Computed values

WC run on ScHfZnGa (P4mm) finished: density of states within about 0.2 eV of the Fermi energy = 0.374 states/eV per atom, average vF = 2.774 10⁵ m/s